Simulation summary

Q: What does PBEsol give for Ba3Sc2Cu2O5Te2 (I4/mmm)?
A: The electron effective mass m* is 0.34 m_0.

Task: estimate the HISS result for Ir5Pt3 (P4/mmm) (on the lattice of Ir5Rh3).
Answer: density of electronic states g(E) within roughly 0.2 eV on either side of the Fermi level 0.809 states/eV per atom

Q: What does M05-2X give for 9R-BaSiO3 (-1.5% axial strain in the [1-100] direction)?
A: The calculated VBM–CBM gap is 9.25 eV.

Task: estimate the N12 result for SrCaSc2N2O2 (Pm).
Answer: volume 16.2 Å3/atom

Task: estimate the HSE12s+SOC result for Pb4SnS3Se2 (Imm2) ((100) biaxial strain, ε = -1%).
Answer: calculated direct gap E_g,dir 0.206 eV, energy difference ΔE with respect to the unstrained lattice -0.712 meV atom⁻¹ and average in-plane normal stress (+ tensile, − compressive) -0.843 GPa

Q: What does r2SCAN give for Na2HgGeSSe3 (Cm)?
A: The highest Gamma-point phonon wavenumber of the calculated cell is 363.9 cm-1.

Q: What does HSE06 give for SrPtGe2 (R-3m) (remark: doubtful: it includes the strain energy of another functional's geometry)?
A: The formation enthalpy is -0.76 eV/atom.

Task: estimate the PBEsol result for MoB3 (R-3m) (+1.6% biaxial strain in the (0001) plane).
Answer: density of electronic states g(E) within roughly 0.2 eV on either side of the Fermi level 0.118 states/eV per atom, energy difference ΔE with respect to the unstrained lattice 8.526 meV atom⁻¹ and average in-plane normal stress (+ tensile, − compressive) 9.237 GPa